Simulation summary

In experiments on ErP (Fm-3m), the density is 7.472 g/cm³ (X-ray). erbium phosphide (P6₃/mmc) was studied in DFT (PBEsol), where its density equals 7.382 g/cm³, its mean distance to the nearest neighbour equals 2.819 Å, its lattice constant a equals 3.871 Å, its lattice constant c equals 6.873 Å and its mean distance from the Er site to its 8 nearest neighbours equals 2.973 Å.
TaCo₈ (I4/mmm) (FM ordering) was studied in DFT (PBEsol), where its lattice constant a equals 7.507 Å, its lattice constant c equals 3.518 Å, its density equals 10.93 g/cm³ and its mean distance to the nearest neighbour equals 2.403 Å.
Within MVS, Zr6CrSb2 (P-62m) (-1.5% uniaxial strain along [1-100]) is found to have a density of states within about 0.2 eV of the Fermi level of 0.835 states/eV per atom.
Within hybrid DFT (HSE06), SrB₂O₃F₂ (P31m) (remark: doubtful) is found to have a hole mass (harmonic mean over directions) of 1.677 m_e.
Within PBEsol+DMFT, V₃Mn₄Ga (R3̄m) (same cell size and shape as V₃Mn₄Si) is found to have a largest lasting moment of a d shell in the paramagnet of 0.476 μB, a largest instantaneous moment of a d shell of 1.983 μB and a mass enhancement of the quasiparticles of 1.488.
In experiments on NpIr2 (Fd-3m), the ordered moment is 0.6 μB (cubic Laves phase (MgCu2 type), for Np, neutron diffraction or Mössbauer). Within DFT-LDA, C15 NpIr₂ is found to have a density of states within about 0.2 eV of the Fermi level of 2.373 states/eV per atom, a spin polarisation near the Fermi level of 59.34 % and a largest spin moment on one atom of 3.119 μB.
Within LAK, stannous chloride (P3̄m1) (remark: doubtful: it includes the strain energy of another functional's geometry) is found to have an energy relative to the Pnma structure of 98.65 meV/atom.
Ta5Ti3 (Im-3m) was studied in EAM (force field), where its bulk modulus equals 153 GPa.